scandium platinum silicide (Sc₂Pt₃Si₂) (Pbam) (r2SCAN-optimized geometry with lattice parameters c < a < b) was studied in HSE06 + Boltzmann transport with a constant mean free path (remark: the same calculation in r2SCAN missed its lab check; the mean Hall coefficient's sign depends on the scattering that is assumed; so anisotropic that a polycrystal's value can lie far from the mean), where its apparent carrier density 1/(e·abs(⟨RH⟩)) at 295 K equals 1.14 ×10²² cm⁻³ and its ratio of Hall mobility to mean free path (in nm) at 295 K equals 0.755 cm2/V·s. the aqueous cleavage of the Si-O bond of SiH(OH)2-OSiH3 (a cluster model of hydrogen silsesquioxane) by acid hydrolysis with H3O⁺ (3 further explicit waters, etchant at 1 mol/L, associative path) was studied in ωB97M-V/C-PCM//B3LYP-D4 (remark: this method missed its lab check; the change with temperature is unreliable; probably too high, as the hydronium must stay beside the bond), where its log10 of the per-bond transition state theory rate in s⁻¹ at 80 °C in 1 M etchant equals -1.0 and its log10 of the per-bond transition state theory rate in s⁻¹ at 160 °C in 1 M etchant equals -0.3. Within r2SCAN-D4//PBE0-D3(BJ), the gas-phase reaction GaH2(OSiMe3) → GaH + SiMe3(OH) (remark: not checked against measurements) is found to have a ΔrH(298 K) of 157.6 kJ mol⁻¹. Ca₃Zr₂O₇ (Ruddlesden-Popper) ((001) film at +2% biaxial strain, space group Cmc21, the ideal Ruddlesden-Popper cell's axes a ≤ b) was studied in PBEsol on r2SCAN+rVV10 geometries (remark: this method missed its lab check), where its ion-clamped dielectric constant in the a direction equals 4.40, its optical dielectric constant along the b axis equals 4.40 and its ε^∞_cc equals 4.27. Ge–Ge bond cleavage in the SiGe cluster model Ge(GeH₃)(SiH₃)(OH)-GeH₃ by OH⁻ in aqueous solution (associative pathway, 3 additional explicit waters, etchant concentration 1 mol/L) was studied in r2SCAN-D4/SMD//B3LYP-D4 (remark: this method missed its lab check), where its G_rel of the product complex (25 °C, reference: infinitely separated reactants) equals 16.3 kJ mol⁻¹. gaseous RuClBr (name: bromochlororuthenium) was studied in binary-encounter-Bethe (BEB) theory on Hartree-Fock orbitals with an ωB97M-V threshold (remark: not checked against measurements; Hartree-Fock's electronic state may differ from DFT's), where its electron-impact ionization rate constant (Maxwellian EEDF, Te = 2 eV) equals 3e-16 m³/s, its electron-impact ionization rate constant (Maxwellian EEDF, Te = 3 eV) equals 2.7e-15 m³/s, its electron-impact ionization rate constant (Maxwellian EEDF, Te = 5 eV) equals 1.7e-14 m³/s and its electron-impact ionization rate constant (Maxwellian EEDF, Te = 10 eV) equals 8.7e-14 m³/s. The initial uptake of bis(ethylcyclopentadienyl)ruthenium after the inhibitor 3-hexyne (100 Pa; a full layer wherever it stays) on bare Mo(110) vs. methylated a-SiO₂ as a SiOCH model (2.8 nm⁻² Si-CH₃, 1.4 nm⁻² OH) (precursor gas at 10 Pa) was studied in transition-state theory on optB88-vdW//r2SCAN+rVV10 (no better than guessing on published processes) (remark: r2SCAN+rVV10 missed its lab check on sticking probabilities; first steps on ideal surfaces, not a film's selectivity; one patch of a glass that a learned potential made; the limits are for a further step that takes 1 s or no time; the slab may have a lower form; this approach missed its lab check on selectivity; uptake on Mo(110) is rough; uptake on SiOCH may be too high), where its lower bound on log10(r_uptake on Mo(110) / r_uptake on SiOCH) at 150 °C equals -2.9 and its upper limit of log10 of the uptake rate on Mo(110) over that on SiOCH at 150 °C equals 0.8. Within a collision-limit estimate on ωB97M(2)//PBE0-D3(BJ), the gas-phase reaction SeMe(NMe2) → SeMe + NMe2 (remark: not checked against measurements) is found to have an upper-limit estimate of log10(k∞ / s⁻¹) at T = 200 °C of -4.2, an upper-limit estimate of log10(k∞ / s⁻¹) at T = 300 °C of -0.2 and an upper-limit estimate of log10(k∞ / s⁻¹) at T = 400 °C of 2.6. Within HSE06, As on N's site in wurtzite AlN (P63mc) (in its lowest form at each charge) (remark: not checked against measurements) is found to have a lowest eigenvalue of the elastic dipole tensor in charge state 0 (positive for lattice expansion) of 22.5 eV, a median of the three elastic dipole tensor eigenvalues for the defect with charge 0 (positive when the crystal tends to expand) of 23.9 eV and a largest eigenvalue of the defect force-dipole tensor at charge 0 (positive when the defect expands the lattice) of 23.9 eV. the exchange reaction RuF₅(g) + AlH₃(g) → RuHF₄(g) + AlH₂F(g) was studied in PBE0-D3(BJ)//ωB97X-D3(BJ) (remark: not checked against measurements; part of the path wasn't followed, so the barrier may be higher), where its transition-state enthalpy at 298 K (relative to the separated reactants, quartet path) equals -38.7 kJ/mol. Within PBE0-D3(BJ)//ωB97X-D3(BJ), the gas-phase abstraction Rh(acac)3 + H → Rh(CH3C(O)CHC(CH2)O)(acac)2 + H2 (acac: acetylacetonate) (remark: the same calculation in ωB97M-V missed its lab check on activation energies) is found to have a ΔH‡ (298 K, doublet path, vs. separated reactants) of 14.6 kJ mol⁻¹. Within ωB97M-V/SMD//B3LYP-D4 with no outer waters, [Ni(C₆H₄O₂)₂(H₂O)₂]²⁻ in aqueous solution (octahedral, triplet, ligand bound by 4 phenolic O; ligand, in any protonation state: catecholate) is found to have an energy of the highest occupied molecular orbital of -6.760 eV, a LUMO level (possibly a diffuse orbital) of 0.888 eV, a ΔE_solv (continuum model) of -770.4 kJ mol⁻¹ and an electric dipole moment μ (centre-of-mass origin) of 4.89 D. Within HSE06, a substitutional arsenic dopant complexed with a substitutional carbon dopant (As_Si–C_Si) in diamond cubic Si (Fd-3m) (ground-state configuration in each charge state) (remark: the pair may not be bound) is found to have a V_rel (q = 0) of -16.2 Å3, a formation energy sensitivity to equibiaxial tensile strain in the (001) plane for the defect with charge 0, ∂E_form/∂ε of 124 meV/%, a lowest slope of formation energy vs. tensile strain among defect orientations, uniaxial stress along [110], charge 0 of 3 meV/% and a maximum ∂E_form/∂ε over orientations, uniaxial tension along [110] with lateral relaxation, charge state 0 of 114 meV/%. the InH₂(OH₂) + H⁻ channel of DEA to gaseous InH₃(OH₂) was studied in r2SCAN-D4//ωB97X-D3(BJ) (remark: not checked against measurements), where its thermodynamic threshold (T = 0 K) equals 2.32 eV. Within DD-PBE0, the O-site F dopant in a-Ga₂O₃ (O site originally coordinated by four Ga atoms at 1.86, 1.94, 2.05 and 2.08 Å) (remark: a learned potential made the glass; not checked against measurements; one site in one model; a lower form of another sort isn't counted) is found to have an O-vacancy filling reaction energy vs. ½F₂ (q_empty = 0, q_filled = +1, EF at CBM, favorable below zero) of -2.83 eV and an O-vacancy filling reaction energy vs. ½F₂ (q_empty = +2, q_filled = +1, EF at CBM, favorable below zero) of -4.97 eV. The type A step (close-packed edge, {100}-type riser) between (111) terraces of cobalt silicide (CoSi₂) (CaF2 structure, single-trilayer step on unreconstructed (112) vicinal, complete Si/Co/Si terraces of width 8.7 Å, minimum-energy PBEsol edge termination at the center of the chemical potential window, 5-coordinate Si as its least coordinated site, 1 additional Si per edge repeat compared with bulk plus terraces) was studied in PBEsol (remark: the same calculation in r2SCAN+rVV10 missed its lab check), where its step formation energy per period at chemical potentials midway between the elemental limits equals 832 meV, its formation energy per unit length of step edge (chemical potentials centered between the pure-element bounds) equals 221.4 meV/Å, its ledge energy per edge period in equilibrium with a pure cobalt reservoir equals 1270 meV and its ledge energy per edge period in equilibrium with a pure silicon reservoir equals 394 meV. a freestanding (010)-oriented Hf₀.₅Zr₀.₅O₂ thin film 6 cation layers thick, cut from the ferroelectric orthorhombic Pca2_1 phase (polar axis: c, ordering: alternate Hf/Zr planes, surface substitution: O → 2 F, count on each face: 1 per 27 Å² cell) was studied in PBEsol on r2SCAN+rVV10 geometries (remark: not checked against measurements), where its E_surf (mean of both faces, relative to the crystal and free HF and H2O at 0 K) equals 0.37 J/m², its E_form referenced to monoclinic P21/c bulk and free molecular HF and H₂O at 0 K equals 157.5 meV per cation, its ΔE_bulk of the parent phase relative to the m-phase (P21/c) equals 55.2 meV per cation, its reaction energy ΔEr of the pristine film with HF, releasing H₂O, per O replaced by 2 F (negative if favourable) equals -2.379 eV and its magnitude of the vacuum potential step across the slab equals 0.01 eV. Within ωB97X-D3(BJ), gaseous Zn(vinyl)2 (name: divinylzinc) is found to have a stockholder (Hirshfeld) charge on Zn of 0.52 e and a Hirshfeld charge on each vinyl ligand of -0.26 e. Within PBEsol, tungsten carbide (WC) (P-6m2) (structure type WC, shear plane (0001), shear direction [1-100], other σij = 0) (remark: not checked against measurements) is found to have a critical engineering shear strain at the stress peak of 15.7 %. A surface W atom (bonded to 10 W, and to Si of the adsorbate; 0.1 Å above the adsorbate-free surface's top heavy atom) beside reacted SiH2I2 (split into SiH2 (on W) and 2 × I (on W)) on bare W(110) (coverage 0.88 per nm²) was studied in r2SCAN ΔSCF on r2SCAN+rVV10 geometries (remark: its lab check passed, but had no case like this; other products may be lower), where its W 4f7/2 binding energy (referenced to the Fermi level, calibrated to one measured line) equals 31.16 eV, its tungsten 4f7/2 core-electron binding energy shift (ΔCEBE) from the same level in the substrate equals -0.23 eV, its initial-state part of BE(W 4f7/2) − BE(substrate W 4f7/2) equals -0.07 eV and its ΔBE_final(W 4f7/2) vs. substrate peak equals -0.16 eV. nickel zinc germanide (Ni₂ZnGe) (Fm-3m) was studied in RPBE (remark: not checked against measurements), where its total Fermi surface area, summed over both spins equals 41.0 Å⁻², its mean Fermi velocity vF equals 5.95 ×10⁵ m/s and its electronic density of states at the Fermi energy, N(EF) equals 0.548 states/(eV atom). Within harmonic transition-state theory on RPBE//rev-vdW-DF2, the reaction AlH3Cl* → AlH2Cl* + H* on Al-terminated θ-CuAl2(001) is found to have a log10 of the forward rate constant in s⁻¹ at 200 °C of 9.0, a log10 of the forward rate constant in s⁻¹ at 300 °C of 9.9, a log10 of the forward rate constant in s⁻¹ at 400 °C of 10.5 and a log10(k_rev/s⁻¹) at 300 °C, per site at unit coverages of 10.0. Within transition-state theory on RPBE//r2SCAN+rVV10, the etch step (*N)SiF3 + CHF3(g) → *N(CHF2) + SiF4(g) (CHF3 breaking the last Si-N back bond; once the site has reacted with 2 HF) on β-Si3N4(0001) with 6.0 F and 6.0 NH per nm² (1.50 nm² cell) (remark: r2SCAN+rVV10 missed its lab check on barriers; a lower path may exist) is found to have a log10 r (r in s⁻¹ per free site) from the gas phase at 1 Torr, 25 °C of -61.1, a log10 r (r in s⁻¹ per free site) from the gas phase at 1 Torr, 250 °C of -34.5 and a log10 r (r in s⁻¹ per free site) from the gas phase at 1 Torr, 600 °C of -20.2. Indium impurity atoms dissolved in tungsten silicide (WSi₂) (I4/mmm) (element-rich limits at μi = μi(pure element) or where a vacancy formation energy reaches zero, other compounds neglected) was studied in RPBE on r2SCAN geometries (remark: the same calculation in r2SCAN missed its lab check; may not be converged with the cell's size; this route is in doubt), where its Q (V_Si mechanism, equilibrium, W-rich, from the most stable site) equals 1.95 eV and its Si-rich equilibrium activation enthalpy of diffusion via V_Si, with its most stable site as the zero of energy equals 2.41 eV. Within ωB97M-V//r2SCAN+rVV10, MeOH adsorbed on bare InP(110) (coverage 0.68 per nm², intact) (remark: the same calculation in r2SCAN+rVV10 missed its lab check) is found to have an adsorption energy, negative when adsorption is favourable of -1.02 eV. Within ωB97M-V//ωB97X-D3(BJ), the vapor-phase elimination of atomic F from PbOF₂ to give PbOF (remark: not checked against measurements) is found to have a bond dissociation energy (BDE) at 0 K of 2.16 eV. Within PBEsol (partly with r2SCAN force constants) + T-matrix and Boltzmann transport, a silicon atom occupying an oxygen lattice site (Si_O) in α-Al₂O₃ (R-3c) (q = +4, Si relaxed off-site to a vacancy–interstitial-like geometry, no electron–phonon scattering, defect density 1e20 cm⁻³, isotropic average) (remark: the same calculation in r2SCAN missed its lab check on dopants that give free carriers) is found to have a phonon thermal conductivity at 300 K with the defect's mass mismatch but unchanged force constants of 35.8 W/(m K). Ga on In's site in bixbyite In2O3 (Ia-3) (charge +1, spin 1/2, on the In site with 6 O at a mean 2.18 Å, about C1 symmetry, nucleus: In with 6 O at 2.12 to 2.23 Å, 2.23 Å from the atom with the most spin) was studied in HSE06 (remark: the isotropic part lacks core polarization), where its ¹¹⁵In isotropic hyperfine constant equals -171 MHz and its ¹¹⁵In dipolar hyperfine coupling T (A∥ = A_iso + 2T) equals -4.53 MHz. a Ga dangling bond (backed by three N) with Ge in place of the Ga near the interface of Al2SiO5 on GaN(0001) (Al₂SiO₅/GaN interface 1, gallium-polar (0001) orientation of the GaN, 0.8 Å into the GaN) was studied in HSE06 (remark: one site in one model), where its total spin magnetisation in charge state +2 equals 0.00 μB, its closest-neighbor bond length of the Ge atom, to N, charge state +2 equals 1.801 Å and its IAO charge of the Ge atom, charge state +2 equals 1.33 e. Within HSE06, V_O defect in amorphous InGaZnO₄ generated with a cooling rate of 270 K/ps (sample #1, 168 atoms) (remark: a learned potential made the glass; not checked against measurements; the RPA puts such levels lower in energy; corrected for the glass's own relaxation) is found to have an E_CBM − ε(+2/0), each charge state in its own ground-state site of -0.20 eV. An O atom (bonded to 1 Ga and 3 Zn; 3.58 Å from the defect) at interstitial H (charge -1; as a hydroxyl; nearest metals Zn at 2.5 Å, Zn at 2.7 Å, Zn at 2.8 Å, Ga at 2.9 Å and Ga at 3.0 Å) in amorphous gallium zinc oxide with an atomic Ga:Zn ratio of 1:2 was studied in r²SCAN (remark: such values missed their lab check; a learned potential made the glass; it may ionize in a larger cell; metals trap two of the electrons, and in HSE06 such forms are almost never as stable as charge +1), where its ¹⁷O quadrupole coupling C_Q (eQV_zz/h) equals -1.79 MHz and its asymmetry parameter of the nuclear quadrupole interaction equals 0.88. SiMe3(OEt) adsorbed on bare monoclinic WO3(001) (molecularly adsorbed at 0.92 per nm²) was studied in ωB97M-V//r2SCAN+rVV10 (remark: not checked against measurements; at best metastable, as a reacted form is lower in r2SCAN+rVV10), where its adsorption energy, negative when adsorption is favourable equals -0.84 eV.